Simulation summary

formula & symmetry & theory & remark & energy of mixing from Au4InSnSb2 and Au4InPbSb2 in the I4/mmm structure [meV/atom] \\
\hline
Au8In2SnPbSb4 & Cmmm & BEEF-vdW & doubtful: it includes the strain energy of another functional's geometry & -1.755 \\